DFT results

Task: estimate the DFT-r2SCAN result for a copper-on-magnesium substitution in karrooite (MgTi2O5) (#63) (1 out of 6).
Answer: energy of substitution 5.25 eV

Q: What does DFT-PBEsol give for Sb substituting for P in AgZnPO4 (I-4) (1 in 5)?
A: The energy of substitution is 4.93 eV.

Task: estimate the DFT-r2SCAN result for a lithium-on-magnesium substitution in Ca4MgAu (#216) (1 out of 4).
Answer: energy of substitution 0.20 eV

Q: What does DFT-r2SCAN give for a sulfur-on-oxygen substitution in SrBi2O6 (#162) (1 out of 18)?
A: The energy of substitution is 1.98 eV.